Computed values

According to DFT-r2SCAN, monoclinic TiIrBr₆ (titanium iridium bromide) in C2/c has a maximum spin magnetic moment on a single atom of 0.843 Bohr magnetons. At the DFT-r2SCAN level, SbCoO3 in Pnma shows a maximum spin magnetic moment on a single atom of 2.630 Bohr magnetons. According to DFT-r2SCAN, monoclinic MnTi₃O₇ (manganese titanium oxide) in P2₁/m has a maximum spin magnetic moment on a single atom of 4.540 Bohr magnetons. According to DFT-PBE, cubic Ca₃Ni₄Ge₄ (calcium nickel germanide) in I4̄3m has a maximum spin magnetic moment on a single atom of 0.000 Bohr magnetons. According to DFT-PBE, monoclinic Gd₂O₃ (gadolinium oxide) in C2/m has a maximum spin magnetic moment on a single atom of 6.772 Bohr magnetons. According to DFT-PBE, orthorhombic CoNiF₄ (cobalt nickel fluoride) in Cmmm ((001) plane strained biaxially by +2.4%) has a maximum spin magnetic moment on a single atom of 2.516 Bohr magnetons, an energy difference ΔE with respect to the unstrained lattice of 5.774 meV per atom and an average in-plane normal stress (+ tensile, − compressive) of 3.198 GPa. At the DFT-PBEsol level, CoCr2O4 in F-43m shows a maximum spin magnetic moment on a single atom of 2.680 Bohr magnetons. At the LAK level, perovskite ScGdO₃ ((001) plane strained biaxially by +1%) shows a maximum spin magnetic moment on a single atom of 6.707 Bohr magnetons.